Compound  Space group  System  Functional  Remark  Result
ZnMgSSe  #115  +3% biaxial strain parallel to (001), zero out-of-plane strain  r2SCAN+D4  without LO-TO splitting  highest phonon wavenumber at q = 0 (without LO–TO splitting) 360 cm-1
Sn3Ge2Si3  P3m1  at 1.5 GPa  DFT-HSE06  -  atomic volume 25 Å3/atom